DFT results

[ωB97X-D3(BJ)] gaseous SiBr(OMe)⁻, doublet, anion of: bromo(methoxo)silicon: R_Si–Br = 2.470 Å, R_Si–O = 1.707 Å, Br–Si–O angle = 98 deg